DFT results

- diamond cubic elemental silicon in #227, Fe_i-H_i associate, charge 0, spin 3/2, about Cs symmetry, nucleus: Si with 4 Si at 2.34 to 2.35 Å, 4.83 Å from the atom with the most spin: r2SCAN on HSE06 geometries (remark: the isotropic part lacks core polarization) isotropic ²⁹Si hyperfine coupling a -12.3 MHz, axial ²⁹Si hyperfine coupling b (A∥ = a + 2b) -1.95 MHz